Calculated properties

[HISS] H-containing C_Si complex near the SiO2/4H-SiC(11-20) interface, 6.8 Å into the 4H-SiC from interface 1 (remark: one site in one model; not checked against measurements): ΔE_pass (molecular H2 reference, E_F at 4H-SiC midgap, negative if exothermic) = 0.47 eV
[PBEsol] Ta [Im-3m, no. 229], random substitution of tantalum by tungsten, 12.0 per 100 lattice sites: DOS at E_F = 1.1 states/(eV atom)